Calculated properties

With HSE06, we obtain for a N_O center (6-fold site) in KNaGdTaO₅ in P4/nmm, No. 129 (site fraction 1/20) a theoretical maximum gap around the Fermi energy of 3.607 eV, a theoretical HOMO-LUMO gap of 1.210 eV, a total spin magnetic moment of the cell of 29 μ_B and a highest spin magnetic moment among all atomic sites of 6.841 μ_B.
With r²SCAN, we obtain for a neutral Se vacancy in Ba4BiSe2 in I41/amd (28-atom cell) (remark: doubtful: the average over energy may be far from the value at the Fermi level itself, and can even change the other way) a density of states N(E) averaged over approximately E_F ± 0.4 eV of 0.727 states/eV per atom.
Calculations on NbCo₂ (10-10) in P6₃/mmc, No. 194 (4.1 Å thick film) with r²SCAN yield a magnetic moment of 0.96 Bohr magnetons per atom.
With LDA, we obtain for La₃Ni₇Cu₂ (100) in C2/m, No. 12 (4.1 Å thick film) a theoretical E_gap of 0.00 eV.